Ni2Cu3AgGe2S8 (#3), double counting: fixed, bands: r2scan, kelvin: 600 | r2SCAN+DMFT at 600 K with a fixed double counting, paramagnetic | charge gap of the paramagnetic DMFT solution: 0.0 eV | largest long-lived local moment along one axis in paramagnetic DMFT: 0.70 μB | highest DMFT-calculated instantaneous local moment along the quantization axis: 1.10 μB
Mn3B (#63), double counting: fixed, bands: pbesol, kelvin: 600 | PBEsol+DMFT at 600 K with a fixed double counting, paramagnetic | charge gap of the paramagnetic DMFT solution: 0.0 eV | long-time local moment from DMFT: 2.43 μB | highest DMFT-calculated instantaneous local moment along the quantization axis: 2.95 μB
SnRu6VTi2Ge2 (#139), double counting: fixed, bands: r2scan, kelvin: 600 | r2SCAN+DMFT at 600 K with a fixed double counting, paramagnetic | charge gap of the paramagnetic DMFT solution: 0.0 eV | largest long-lived local moment along one axis in paramagnetic DMFT: 1.05 μB | highest DMFT-calculated instantaneous local moment along the quantization axis: 1.97 μB
Mn4TaTi (#186), double counting: fixed, bands: r2scan, kelvin: 600 | r2SCAN+DMFT at 600 K with a fixed double counting, paramagnetic | charge gap of the paramagnetic DMFT solution: 0.0 eV | largest long-lived local moment along one axis in paramagnetic DMFT: 0.73 μB | highest DMFT-calculated instantaneous local moment along the quantization axis: 2.15 μB
BeMn3Nb3Si2 (#189), double counting: fixed, bands: r2scan, kelvin: 600 | r2SCAN+DMFT at 600 K with a fixed double counting, paramagnetic | charge gap of the paramagnetic DMFT solution: 0.0 eV | largest long-lived local moment along one axis in paramagnetic DMFT: 0.56 μB | highest DMFT-calculated instantaneous local moment along the quantization axis: 2.11 μB
TiKTe2 (#166), double counting: fixed, bands: r2scan, kelvin: 600 | r2SCAN+DMFT at 600 K with a fixed double counting, paramagnetic | charge gap of the paramagnetic DMFT solution: 0.0 eV | largest long-lived local moment along one axis in paramagnetic DMFT: 0.86 μB | highest DMFT-calculated instantaneous local moment along the quantization axis: 1.60 μB
Ga3MnK (#221) | PBEsol+DMFT at 600 K with a fixed double counting, paramagnetic | charge gap of the paramagnetic DMFT solution: 0.0 eV | DFT+DMFT mass enhancement factor: 1.94 | DMFT electronic specific heat coefficient per formula unit: 21.8 mJ/(mol K²) | DMFT local moment μ_loc (instantaneous): 2.09 μB | long-time local moment from DMFT: 0.81 μB
Ga4CrTi7 (#194), double counting: fixed, bands: pbesol, kelvin: 600 | PBEsol+DMFT at 600 K with a fixed double counting, paramagnetic | charge gap of the paramagnetic DMFT solution: 0.0 eV | long-time local moment from DMFT: 2.34 μB | DMFT local moment μ_loc (instantaneous): 3.07 μB
Be2MnNb (#166), double counting: fixed, bands: r2scan, kelvin: 600 | r2SCAN+DMFT at 600 K with a fixed double counting, paramagnetic | charge gap of the paramagnetic DMFT solution: 0.0 eV | highest DMFT-calculated instantaneous local moment along the quantization axis: 2.32 μB
Mn5Nb4Li6H30 (#44) | PBEsol+DMFT at 600 K with a fixed double counting, paramagnetic | charge gap of the paramagnetic DMFT solution: 0.0 eV | DFT+DMFT mass enhancement factor: 1.16 | DMFT electronic specific heat coefficient per formula unit: 26.0 mJ/(mol K²) | highest DMFT-calculated instantaneous local moment along the quantization axis: 1.71 μB | long-time local moment from DMFT: 0.21 μB
MnHfCa2C2N2 (#194), double counting: fixed, bands: r2scan, kelvin: 600 | r2SCAN+DMFT at 600 K with a fixed double counting, paramagnetic | charge gap of the paramagnetic DMFT solution: 0.0 eV | largest long-lived local moment along one axis in paramagnetic DMFT: 2.15 μB | highest DMFT-calculated instantaneous local moment along the quantization axis: 2.68 μB
FePd2 (Cmmm) | PBEsol+DMFT at 600 K with a fixed double counting, paramagnetic | charge gap of the paramagnetic DMFT solution: 0.0 eV | highest DMFT-calculated instantaneous local moment along the quantization axis: 3.06 μB | largest long-lived local moment along one axis in paramagnetic DMFT: 2.94 μB
Cr3GeC (#63), double counting: fixed, bands: pbesol, kelvin: 600 | PBEsol+DMFT at 600 K with a fixed double counting, paramagnetic | charge gap of the paramagnetic DMFT solution: 0.0 eV | DFT+DMFT mass enhancement factor: 2.10 | DMFT electronic specific heat coefficient per formula unit: 32.4 mJ/(mol K²) | largest long-lived local moment along one axis in paramagnetic DMFT: 1.20 μB | highest DMFT-calculated instantaneous local moment along the quantization axis: 2.32 μB
PdFe2Y2 (#139), double counting: fixed, bands: r2scan, kelvin: 600 | r2SCAN+DMFT at 600 K with a fixed double counting, paramagnetic | charge gap of the paramagnetic DMFT solution: 0.0 eV | largest long-lived local moment along one axis in paramagnetic DMFT: 1.77 μB | highest DMFT-calculated instantaneous local moment along the quantization axis: 2.33 μB
FeYGeSi (#63), double counting: fixed, bands: r2scan, kelvin: 600 | r2SCAN+DMFT at 600 K with a fixed double counting, paramagnetic | charge gap of the paramagnetic DMFT solution: 0.0 eV | largest long-lived local moment along one axis in paramagnetic DMFT: 1.44 μB | highest DMFT-calculated instantaneous local moment along the quantization axis: 2.17 μB
Ti3Li3SbTe4 (#160), double counting: fixed, bands: r2scan, kelvin: 600 | r2SCAN+DMFT at 600 K with a fixed double counting, paramagnetic | charge gap of the paramagnetic DMFT solution: 0.0 eV | largest long-lived local moment along one axis in paramagnetic DMFT: 1.66 μB | highest DMFT-calculated instantaneous local moment along the quantization axis: 2.00 μB